DFT results

| compound | space group | system | method | remark | ΔE_sub [eV] |
|---|---|---|---|---|---|
| Cd4Hg2SSe5 | P3m1, trigonal | Se-site As (As(Se)) (site 2 of 5), 1 in every 15 substituted | PET-OMat-S (machine-learned potential) | - | 1.78 |
| Cu2ZnSnS4 (CZTS) | I-42m, tetragonal | Zn-site Sb (Sb(Zn)), 1 in every 4 substituted | DFT-LDA | doubtful: it includes the strain energy of another functional's geometry | 3.13 |
| C3TaTiW | I4mm, tetragonal | Ta-site Nb (Nb(Ta)), 1 in every 5 substituted | TPSS | doubtful: it includes the strain energy of another functional's geometry | 0.34 |
| Ge3N8Si3 | P-6, hexagonal | N-site O (O(N)) (next to 3 Si), 1 in every 16 substituted | PBE+D2 | doubtful: it includes the strain energy of another functional's geometry | 0.59 |